First-principles data

wurtzite AlN in P63mc, Ge on Al's site next to Hf on Al's site, charge -1, spin 1/2, about Cs symmetry, nucleus: Al with 4 N at 1.86 to 1.90 Å, 3.33 Å from the atom with the most spin, mean of 2 alike
functional: r2SCAN on HSE06 geometries
remark: the sign means little, as η is near 1
²⁷Al quadrupolar coupling constant: 1.89 MHz

alpha-alumina in #167, Ca_Al–N_O, charge -1, spin 1/2, about C1 symmetry, nucleus: Al with 5 O at 1.87 to 1.99 Å and 1 N at 1.90 Å, 1.9 Å from the atom with the most spin
functional: r2SCAN on HSE06 geometries
²⁷Al quadrupolar coupling constant: -5.02 MHz
spin-up minus spin-down electron count in the atom's Voronoi cell: -0.001 electrons